Q: What does rev-vdW-DF2 give for NO adsorbed on Ru(0001) precovered with 5.9 CH3 per nm² (1.02 nm² cell)?
A: The shortest bond from adsorbate N to surface Ru is 2.02 Å and the N-O bond length within the adsorbate is 1.25 Å.